Computed values

We ran DFT (PBEsol) on fergusonite NbGdO₄ (-2% uniaxial strain along [010]) and found that its net spin moment is 1.17 μ_B/atom.